DFT results

HfO2 [P21/c] (baddeleyite structure, axes a < b < c, β = 100°, in compression along [100], other stresses relaxed) was studied in r2SCAN, where its distance between the Hf-O neighbours that the load stretches most (at 10% compressive strain) equals 2.239 Å, its distance between the Hf-O neighbours that the load stretches most (at 12% compressive strain) equals 2.265 Å and its distance between the Hf-O neighbours that the load stretches most (at 14% compressive strain) equals 2.292 Å.